At the r2SCAN-D4//ωB97X-D3(BJ) level, the gas-phase abstraction MoH2(EtCp)2 + OH → MoH2(cyclo[C(CH2CH2)CHCHCHCH])(EtCp) + H2O (remark: the same calculation in ωB97M-V missed its lab check on transition metals' reaction enthalpies) shows a reaction enthalpy ΔHr (298 K) of -74.4 kJ/mol.
At the PBEsol on r2SCAN+rVV10 geometries level, a vacuum-separated HfO2 (101) slab containing 6 cation planes and constructed from the tetragonal structure (space group P42/nmc) (indexed on a 3.6 × 3.6 × 5.2 Å cell, with 2 H2O taken up on each face, doped with 2 La for Hf and 1 O vacancy per 45 Å² cell, dopants in the outermost cation layer at the face with the lower vacuum level before doping) (remark: the same calculation in r2SCAN+rVV10 missed its lab check; includes the doped film's leaving its phase; includes a lasting rearrangement of the host; the doped film is only metastable with the dopants in the middle) shows a segregation energy relative to the film center (negative if favorable) of -0.464 eV per La.
According to r2SCAN+rVV10//rev-vdW-DF2, the reaction Rh(cod)(Cp)* + O* → Rh(cyclo[CH2CH2CHCHCH2CHCHCH])(Cp)* + OH* on Rh(211) precovered with 7.9 O per nm² (1.78 nm² cell, cod: 1,5-cyclooctadiene) (remark: the same calculation in rev-vdW-DF2 missed its lab check on clean surfaces' barriers; the surface itself rearranges; the layer rearranges into a higher form than its reference, and a lower one may exist; an adsorbate's ring lies on the surface, and has nearly left its metal; the barrier may be too high, as the path starts above the reactants' lowest state; the slab's lower magnetic state isn't used) has an Ea relative to separately adsorbed reactants of 1.65 eV.
At the r2SCAN on HSE06 geometries level, Mg incorporated on the Zn sublattice next to Ag incorporated on the Zn sublattice in B4 zinc oxide (charge 0, spin 1/2, about C1 symmetry, nucleus: O with 3 Zn at 1.94 to 1.99 Å and 1 Ag at 2.08 Å, 2.08 Å from the atom with the most spin) shows a ¹⁷O CQ of -1.95 MHz and an atomic spin population (Voronoi partitioning) of 0.154 electrons.
At the r²SCAN level, N_O in amorphous Ga-Zn oxide (Ga:Zn = 1:2) (charge +1, as N bonded to an O, with O bonded to Ga at 2.03 Å, Zn at 2.04 Å, Zn at 2.22 Å, and N bonded to Ga at 1.98 Å, Ga at 2.00 Å, Zn at 2.09 Å) (remark: a learned potential made the glass) shows an O–N distance of 1.514 Å, a wavenumber of the highest harmonic normal mode of the defect in a frozen host of 784 cm^-1, a QTAIM charge of that O atom of -0.90 e and a QTAIM charge of that N atom of -0.90 e.
According to a mean-field microkinetic model on optB88-vdW//rev-vdW-DF2 (worse than guessing on published processes), thermal ALD of CuAl on Al/Cu-terminated η2-CuAl(001) (axes b < c < a) from Cu(dmap)2, then AlH3(N(CH3)3) (doses: 10 Pa for 2 s then 100 Pa for 10 s, with 5 s purges, dmap: 1-dimethylamino-2-propoxide) (remark: this model missed its lab check; growth from the precursor alone may be false; the precursor already loosens a ligand as it lands; the model has no sink for the precursor's carbon, so any that stays limits growth; saturation is unsure, as dense layers rebuild the surface; unlimited, CVD-like growth from an endless supply of gas, off the film's composition, with solid C favoured; the amount may depend on the film's assumed reach; the co-reactant alone keeps depositing its own metal) has a net Al atom uptake per ALD cycle at 300 °C of 6.5e+06 atoms/nm² and a net Cu atom uptake per ALD cycle at 300 °C of 24 atoms/nm².
At the r²SCAN level, an O atom (bonded to 3 Ga; 3.20 Å from the defect) at interstitial H (charge -1; as H on metal; nearest metals Ga at 1.6 Å, Zn at 1.9 Å, Ga at 3.0 Å, Ga at 3.3 Å and Ga at 3.6 Å) in a-Ga-Zn-O (cation ratio Ga:Zn = 2:1) (remark: not checked against measurements; a learned potential made the glass; usually not the lowest form at this charge; includes a lasting rearrangement of the glass; without the cell's charged background, about 0.2 eV higher per unit of positive charge; with the core hole its sign may differ) shows an initial-state oxygen 1s core-electron binding energy minus its mean value in the film without defects of 0.54 eV and an initial-state chemical shift of the O 1s XPS binding energy from the same atom's defect-free value of 0.24 eV.
At the ωB97M-V/C-PCM//B3LYP-D4 level, Si-F acid hydrolysis of Si(SiH3)3-F with H3O⁺ (halogen-etched Si cluster model, aqueous) (6 extra explicit H2O, [etchant] = 1 M, direct route, no adduct) (remark: this method missed its lab check; probably too high, as the hydronium must stay beside the bond) shows a Δ‡G at 25 °C (greatest increase from the reactants or any preceding local minimum) of 76.6 kJ/mol and a log10 of the Eyring rate constant per bond (s⁻¹) at 25 °C and 1 M etchant of -0.6.
According to optB86b-vdW, parallel AbC AbC-stacked bilayer ZnBr2 (CdI2-type) (atomic planes listed from the bottom, A/B/C for anions and a/b/c for cations) (remark: not checked against measurements) has a wavenumber of the rigid-layer shear mode of 13.8 cm^-1 and a rigid-layer LBM frequency of 28.6 cm^-1.
According to HSE06 (relaxed in HSE06), Cl_O in amorphous Ga-Zn oxide (Ga:Zn = 1:1) (on a threefold-coordinated O site with Ga (1.84, 1.86 Å) and Zn (1.94 Å) neighbors in the pristine host) (remark: a learned potential made the glass; not checked against measurements; one site in one model; includes a lasting rearrangement of the glass) has a reaction energy ΔE for V_O (charge 0) + ½Cl2 → filled site (charge +1) with EF at the conduction band minimum (negative if favourable) of -0.92 eV and a reaction energy ΔE for V_O (charge +2) + ½Cl2 → filled site (charge +1) with EF at the conduction band minimum (negative if favourable) of -2.11 eV.
According to DD-RSH-CAM, Ca incorporated on the Ga sublattice in ordered Ga0.25Al0.75P [P-43m, no. 215] (alloy with an ordered atomic arrangement) has a nearest-neighbor Ca-P distance (charge state +1) of 2.70 Å, an off-center displacement of Ca (charge state +1) of 0.31 Å, a nearest-neighbor Ca-P distance (charge state 0) of 2.67 Å, an off-center displacement of Ca (charge state 0) of 0.27 Å, a nearest-neighbor Ca-P distance (charge state -1) of 2.67 Å and an off-center displacement of Ca (charge state -1) of 0.03 Å.
According to RPBE//rev-vdW-DF2, SiIN(CH3)2 adsorbate on Mo5Si3(110), Si-terminated (remark: the same calculation in rev-vdW-DF2 missed its lab check) has a formation energy with respect to gaseous CH4, NH3, SiH4, HI and H2 of 1.04 eV.
At the rev-vdW-DF2 level, the band of the bend of OH bonded to Hf (one mode per cell) at the reacting site before the step O-H* + Si(nPr)Cl3 → O-Si(nPr)Cl2* + HCl on hydroxylated monoclinic HfO2(-111) with terminal and bridging OH densities of 2.3 and 2.3 nm⁻² respectively (supercell cross-section 1.3 nm²) (remark: not checked against measurements) shows an absolute IR intensity A per cell (E-field perpendicular to the surface) of 21 km/mol.
According to HSE, a Mg monovacancy next to Sc incorporated on the Mg sublattice in rocksalt magnesium oxide (charge 0, spin 1/2, about Cs symmetry, nucleus: Sc with 6 O at 2.03 to 2.18 Å, part of the defect, 4.59 Å from the atom with the most spin) (remark: not checked against measurements; HSE06, which gave the structure, may spread the hole too far) has a ⁴⁵Sc quadrupolar coupling constant CQ of 8.74 MHz and a η_EFG of 0.49.
According to r2SCAN ΔSCF on r2SCAN+rVV10 geometries, a surface F atom (bonded to Al of the adsorbate; level with the adsorbate-free surface's top heavy atom) beside reacted AlMe2Cl (turned into C2H6AlClF (with F from the slab, on Si)) on Si(111), with one F on each top Si atom (coverage 0.87 per nm²) (remark: its lab check passed, but had no case like this; an idealized termination; other products may be lower) has a F 1s binding energy (referenced to the vacuum level of the adsorbate-free surface, calibrated to one measured line) of 690.82 eV.
According to HSE06 on r2SCAN geometries, an H atom (neighbours Zn at 1.66 Å (which has 3 O), In at 2.37 Å (5 O); nearest O at 2.57 and 2.64 Å) at an O vacancy with one H 2.5 Å away (charge -1; as H on metal; the missing O was bonded to 1 In and 3 Zn; the metals nearest to the vacant site are In at 1.6 Å, Zn at 1.8 Å, Zn at 1.8 Å, Zn at 2.1 Å and In at 3.4 Å) in a-In-Zn-O (cation ratio In:Zn = 1:2) (remark: such values missed their lab check, which had only other elements; a learned potential made the glass; it may ionize in a larger cell; metals trap two of the electrons, and in HSE06 such forms are almost never as stable as charge +1) has a C_Q(²H) of 0.050 MHz and a quadrupolar asymmetry of 0.13.